Computed values

MgBeSiC2 in P3m1 | HSE06 hybrid DFT | calculated band gap 2.19 eV
NaCuS in P63/mmc | HSE06 hybrid DFT | calculated band gap 1.51 eV
MoCr3Li4O8 in R-3m | HSE06 hybrid DFT | calculated band gap 2.90 eV
LiBH4 in P4_2/nmc | DD-RSH-CAM | calculated band gap 9.15 eV
BiAgRb2Cl6 in Fm-3m | HSE06 hybrid DFT | calculated band gap 2.72 eV
ordered HfSe0.5S1.5 in P-3m1 | HSE06 hybrid DFT | calculated band gap 1.42 eV
PtCo3Fe in R3m | r2SCAN meta-GGA | calculated band gap 0.00 eV
SrTl2O4 in Pnma | HSE06 hybrid DFT | calculated band gap 1.23 eV
FeFrF3 in C2/m | r2SCAN+U | calculated band gap 3.05 eV
IrNiF7 in Imma | r2SCAN+U | calculated band gap 0.75 eV
Cs4Mn3V4O15 in C2/m | r2SCAN+U | calculated band gap 2.00 eV
Rb4BiBr3 in I41/acd | HSE06 hybrid DFT | calculated band gap 1.26 eV
Ga2BaGeS6 in P1, nonmagnetic calculation | r2SCAN+rVV10 | calculated band gap 2.71 eV; vs experiment: Ga2BaGeS6 (trigonal, R3): band gap = 3.26 eV
AlLiCl4 in P2_1/c | r2SCAN+rVV10 | calculated band gap 6.34 eV
WF3 in Pm-3m | HSE06+D3 | calculated band gap 3.34 eV
K2NiBr6 in P21/c | HSE06 hybrid DFT | calculated band gap 2.50 eV